First-principles data

Task: estimate the HSE06 hybrid DFT result for the carbon–carbon complex (C_O–C_O) in monoclinic gallium(III) oxide (charge +1, spin 1/2, on the O site with 3 Ga at a mean 1.91 Å and the O site with 3 Ga at a mean 1.91 Å, about Ci symmetry, nucleus: O with 4 Ga at 1.90 to 2.11 Å, 3.18 Å from the atom with the most spin, mean of 2 alike).
Answer: principal component of A(¹⁷O) with the smallest absolute value -8.12 MHz, intermediate-magnitude principal value of the ¹⁷O hyperfine tensor -8.27 MHz, oxygen-17 hyperfine interaction tensor eigenvalue farthest from zero -15.2 MHz and core spin-polarisation contribution to A_iso(¹⁷O) 1.67 MHz

Q: What does HSE06 hybrid DFT give for the yttrium–nitrogen complex (Y_Ti–N_O) in anatase titania (I4_1/amd, tetragonal) (charge -1, spin 1/2, about C2v symmetry, nucleus: O with 2 Ti at 1.85 to 1.93 Å and 1 Y at 2.14 Å, 2.73 Å from the atom with the most spin, mean of 2 alike) (remark: this charge is never the stable one)?
A: The principal component of A(¹⁷O) with the smallest absolute value is -0.49 MHz, the intermediate-magnitude principal value of the ¹⁷O hyperfine tensor is 0.87 MHz, the oxygen-17 hyperfine interaction tensor eigenvalue farthest from zero is -1.45 MHz and the core spin-polarisation contribution to A_iso(¹⁷O) is 0.64 MHz.